{"compound": "Fe2MnNi", "space_group": "P2/m", "method": "MACE-MPA-0 (machine-learned potential)", "remark": "not the ground state", "lowest optical phonon frequency at Γ (imaginary shown as negative) [1/cm]": 117.2}
{"compound": "monoclinic ordered W₀.₅Mo₀.₅Te₂", "space_group": "Cm", "method": "PBE+D3(BJ)", "lowest optical phonon frequency at Γ (imaginary shown as negative) [1/cm]": 72.47}
{"compound": "tetragonal trilithium arsenate (Li₃AsO₄)", "space_group": "I4/mmm", "method": "SevenNet-0 (machine-learned potential)", "lowest optical phonon frequency at Γ (imaginary shown as negative) [1/cm]": -276.4}
{"compound": "WZ indium(III) phosphide", "system": "+2% biaxial strain in (0001), no Poisson relaxation", "method": "Vashishta (force field)", "lowest optical phonon frequency at Γ (imaginary shown as negative) [1/cm]": 77.48}